We ran r2SCAN+rVV10 on RuOCl2 (Immm) and found that its enthalpy of formation is -0.99 eV per atom.